interface of InGaSb (56.25% In) with In0.9375Ga0.0625As0.25Sb0.75 grown on InP0.375Sb0.625(110) by HSE06 with spin–orbit coupling -> hole barrier from the first layer into the second 0.085 eV, computed second layer's gap 0.053 eV
interface of AlGaN (93.75% Al) with InAlN (18.75% In) grown on GaN(0001) by HSE06 with spin–orbit coupling (remark: this method failed a lab check: barrier for holes) -> hole barrier from the first layer into the second -0.053 eV
In0.25Al0.4375Ga0.3125N/In0.3125Al0.6875N on ZnO(10−10) by HSE06 with spin–orbit coupling (remark: this method failed a lab check: barrier for holes) -> hole barrier from the first layer into the second 0.060 eV
interface of AlGaN (25% Al) with In0.3125Al0.625Ga0.0625N grown on GaN(10−10) by HSE06 with spin–orbit coupling (remark: this method failed a lab check: barrier for holes) -> hole barrier from the first layer into the second 0.009 eV
interface of GaN with InAlN (37.5% In) grown on GaN(0001) by HSE06 with spin–orbit coupling (remark: this method failed a lab check: barrier for holes) -> hole barrier from the first layer into the second 0.105 eV
interface of InAlN (31.25% In) with AlGaN (25% Al) grown on GaN(0001) by HSE06 with spin–orbit coupling (remark: this method failed a lab check: barrier for holes) -> hole barrier from the first layer into the second -0.006 eV
interface of La0.5Y0.5LuO3 with YLuO3 grown on LaInO3(001) by a dielectric-dependent hybrid with spin–orbit coupling -> hole barrier from the first layer into the second -0.008 eV
interface of In0.1875Al0.625Ga0.1875N with InAlN (18.75% In) grown on GaN(0001) by HSE06 with spin–orbit coupling (remark: this method failed a lab check: barrier for holes) -> hole barrier from the first layer into the second 0.111 eV